First-principles data

According to revPBE, N2 V1 W1 in Pmm2 has a D(E) averaged from about 0.4 eV below to about 0.4 eV above E_F of 0.457 states/eV per atom. At the r2SCAN level, Si1 Sn3 in Cm shows a D(E) averaged from about 0.4 eV below to about 0.4 eV above E_F of 0.076 states/eV per atom. At the PBE level, Hf1 N5 Ti2 Zr2 in C2/m shows a D(E) averaged from about 0.4 eV below to about 0.4 eV above E_F of 0.403 states/eV per atom. According to PBEsol, a neutral H interstitial in TaWMo4P6 in Pmm2 (24-atom cell) has a D(E) averaged from about 0.4 eV below to about 0.4 eV above E_F of 0.395 states/eV per atom. According to LDA, a sheet of NbW3TeS3Se4 has a D(E) averaged from about 0.4 eV below to about 0.4 eV above E_F of 0.452 states/eV per atom. According to LDA, Br substituting for Se (site 4 of 4) in Pt3S2Se4 in P3m1 (25% Br) has a D(E) averaged from about 0.4 eV below to about 0.4 eV above E_F of 0.426 states/eV per atom. According to PBE, a copper atom occupying a nickel lattice site in normal spinel NiAl₂O₄ (substitution level 1/4) has a D(E) averaged from about 0.4 eV below to about 0.4 eV above E_F of 0.418 states/eV per atom, a DOS spin polarization near E_F of -90.23 %, a total spin magnetic moment of the cell of 7 μ_B and a largest local magnetic moment (spin contribution) of 1.672 μ_B. According to PBE, a neutral silicon monovacancy (site 3 of 5) in Ge1 Si7 Ti8 in P2/m (32-atom host supercell) has a D(E) averaged from about 0.4 eV below to about 0.4 eV above E_F of 0.689 states/eV per atom. According to r2SCAN, a sulfur atom occupying an arsenic lattice site in As1 Ga2 N1 in R3m (substitution level 1/7) has a D(E) averaged from about 0.4 eV below to about 0.4 eV above E_F of 0.078 states/eV per atom. According to r2SCAN, P substituting for C in Ca2Y2CAs2 in P-6m2 (1 in 4) (remark: doubtful) has a D(E) averaged from about 0.4 eV below to about 0.4 eV above E_F of 0.191 states/eV per atom. At the RPBE+D3 level, neutral antisite indium on the aluminum sublattice (site 2 of 2) in Al2 Ga1 In1 Se6 in R3 (40-atom host supercell) (remark: doubtful) shows a D(E) averaged from about 0.4 eV below to about 0.4 eV above E_F of 0.023 states/eV per atom. At the r²SCAN+rVV10 level, Ge3 Sn1 in P3m1 (remark: doubtful) shows a D(E) averaged from about 0.4 eV below to about 0.4 eV above E_F of 0.119 states/eV per atom. According to PBEsol, a neutral nitrogen monovacancy (site 1 of 4) in Hf8 N5 in P4̄m2 (26-atom host supercell) has a D(E) averaged from about 0.4 eV below to about 0.4 eV above E_F of 0.518 states/eV per atom. According to PBE, an antimony atom occupying a silicon lattice site (site 5 of 5) in C1 Si7 in Amm2 (substitution level 1/28) (remark: doubtful) has a D(E) averaged from about 0.4 eV below to about 0.4 eV above E_F of 0.141 states/eV per atom. At the PBE level, Al2 Ta1 Ti1 in P2/m shows a D(E) averaged from about 0.4 eV below to about 0.4 eV above E_F of 0.882 states/eV per atom. According to PBEsol, a bismuth atom occupying a germanium lattice site (site 1 of 2) in Ge2 Sn3 in C2/m (substitution level 1/12) has a D(E) averaged from about 0.4 eV below to about 0.4 eV above E_F of 0.217 states/eV per atom. According to PBEsol, a neutral nickel monovacancy in Co1 Ni3 Si8 in Pm3̄m (24-atom host supercell) has a D(E) averaged from about 0.4 eV below to about 0.4 eV above E_F of 0.234 states/eV per atom. According to RPBE, a neutral Cd-on-Ag antisite in MgAg2Cd in Fm-3m (32-atom cell) has a D(E) averaged from about 0.4 eV below to about 0.4 eV above E_F of 0.264 states/eV per atom. According to WC, Ga2 N1 P1 in R3m (remark: doubtful) has a D(E) averaged from about 0.4 eV below to about 0.4 eV above E_F of 0.065 states/eV per atom. At the rev-vdW-DF2 level, neutral antisite selenium on the tungsten sublattice in Se4 Ta1 W1 in P6̄m2 (24-atom host supercell) shows a D(E) averaged from about 0.4 eV below to about 0.4 eV above E_F of 0.529 states/eV per atom. At the PBEsol level, Si2 Ti1 V1 in Cmmm shows a D(E) averaged from about 0.4 eV below to about 0.4 eV above E_F of 0.713 states/eV per atom. According to PBEsol, a neutral carbon monovacancy in C2 Hf5 N3 in C2/m (30-atom host supercell) has a D(E) averaged from about 0.4 eV below to about 0.4 eV above E_F of 0.256 states/eV per atom. According to GFN1-xTB (tight binding), GeSi3C3Sn in P3m1 has a D(E) averaged from about 0.4 eV below to about 0.4 eV above E_F of 0.098 states/eV per atom. At the PBE level, C1 N1 Nb1 Ti1 in I4̄m2 shows a D(E) averaged from about 0.4 eV below to about 0.4 eV above E_F of 0.347 states/eV per atom.